{"compound": "SiC (silicon carbide)", "space_group": "P63mc, No. 186", "system": "silicon on the carbon sublattice at the C core of a basal 90° Shockley partial, 4H polytype, Burgers vector 1/3⟨1-100⟩, line along ⟨11-20⟩, glide plane (0001), core structure: glide set, with the double-period reconstruction, one defect per 12.3 Å of line", "method": "r²SCAN", "remark": "this method missed its lab check in Si", "binding energy to the dislocation in charge state 0 (positive = attractive) [eV]": 3.06, "binding energy to the dislocation in charge state +1 (positive = attractive) [eV]": 3.51}